Computed values

GaB2P3 in Cm; DFT-r2SCAN; lattice constant a: 17.83 Å; lattice constant b: 3.388 Å; lattice constant c: 5.705 Å